Formula; Space group; System; Method; Remark; Result
ordered GaP₀.₅As₀.₅(010) surface; P2₁/m; 13.7 Å film; r2SCAN+SOC; doubtful: it includes the strain energy of another functional's geometry; surface energy per unit area 0.8 J/m²
ordered In₀.₇₅Ga₀.₂₅As; R3m; -; r2SCAN; -; calculated E_LUMO − E_HOMO 0.031 eV
Cd₇ZnS₂Se₆; Pm; As substitutional on S (next to 3 Cd and 1 Zn), 1 in 4; r2SCAN; doubtful; calculated max. energy gap near E_F 0.700 eV
Ti₄RhAg(110) surface; P4/mmm; 6.4 Å film; HSE06; doubtful: it includes the strain energy of another functional's geometry; surface energy per unit area 2.2 J/m²